Calculated properties

According to r2SCAN+rVV10, an unsupported 8-cation-layer Hf0.5Zr0.5O2 (-101) slab cleaved from the monoclinic P21/c phase (Hf and Zr in alternate planes, with 5 H2O taken up on each face per 35 Å² cell) (remark: not checked against measurements) has a mean Bader charge on H2O at the surface with no bonds to cations of -0.01 e, a mean cation–H2O bond distance for 1-fold coordinated H2O at the surface of 2.30 Å and an average q_Bader of surface H2O bound to 1 cation of -0.01 e.